clean Cu(111) vs. amorphous SiO2 with 4.1 OH/nm², initial uptake of bis(cyclopentadienyl)cobalt after the inhibitor butanethiol (100 Pa; a full layer wherever it stays), precursor gas at 10 Pa / transition-state theory on r2SCAN+rVV10 (no better than guessing on published processes) (remark: this method missed its lab check on sticking probabilities; first steps on ideal surfaces, not a film's selectivity; one patch of a glass that a learned potential made; the slab has a lower form; this approach missed its lab check on selectivity; uptake on Cu(111) is rough) / log10 of the uptake rate on Cu(111) over that on SiO2 (150 °C): -35.4 / log10 of the uptake rate on Cu(111) over that on SiO2 (250 °C): -28.8